At the PET-OMat-S (machine-learned potential) level, tetragonal Cu8Ge [#139] shows a bulk modulus B0 of 127 GPa.
At the DFT-HSE06 level, monoclinic SrYO [#12] shows a D(E) averaged from about 0.4 eV below to about 0.4 eV above EF of 0.548 states/eV per atom.
At the DFT-HSE06 level, carbon substituting for boron (C_B) in monoclinic Y2Ru2BSi2 [#12] (1 out of 4) (remark: doubtful: it includes the strain energy of another functional's geometry) shows a substitution energy E_sub of 0.4 eV.
At the N12 level, orthorhombic Cs2Li2CdHgSe4 [#21] shows a volume of 28 Å3/atom.
At the HSE12s level, a neutral barium vacancy (V_Ba) (9-fold site) in orthorhombic Ba6Au2Al [#69] (supercell size: 27 atoms) shows a D(E) averaged from about 0.4 eV below to about 0.4 eV above EF of 0.806 states/eV per atom.
At the DFT (LDA) level, In substituting for Sn (next to 2 Ge, 1 Si and 1 Sn) in Sn3Ge4Si5 [Cm] (1 in 6) shows a D(E) averaged from about 0.4 eV below to about 0.4 eV above EF of 0.114 states/eV per atom.
At the sX-LDA level, the (0 0 1) surface of cubic PdAsS [#198] (t_film = 11.8 Å) (remark: doubtful: the gap is so narrow that the bands may be crossed or inverted) shows a calculated minimum direct energy gap of 0.313 eV.
At the DFT-HSE06 level, a neutral As vacancy (site 3 of 3) in Ga6AlAs7 [R3] (42-atom cell, from the pure elements) (remark: doubtful: it includes the strain energy of another functional's geometry) shows a formation energy E_f of 4.0 eV.